DFT results

compound; system; method; remark; segregation energy relative to a substitutional site in bulk RuAl (negative = favorable segregation) [eV]
S at a Ru site of the [-111] Σ7 (321) symmetric tilt grain boundary in RuAl with the CsCl structure; substituting for Ru 0.9 Å from the boundary plane, one solute atom per 1.00 nm²; r²SCAN; not checked against measurements; -1.26